Calculated properties

Within r²SCAN, Zn2AgMgY4 [R-3m, #166] is found to have a heat of formation of -0.29 eV per atom.

C3H6AgClN4 [Pnma] was studied in r2SCAN+rVV10 shifted to the HSE06 gap, where its direct absorption onset at α = 1 μm⁻¹ equals 3.73 eV, its calculated absorption edge offset above Eg equals 0.07 eV, its direct absorption onset at α = 10 μm⁻¹ equals 5.05 eV, its direct-transition absorption coefficient α(589 nm) equals 0.00 per μm and its ideal solar cell efficiency for a 0.5 μm thick absorber with direct absorption only equals 0.4 %.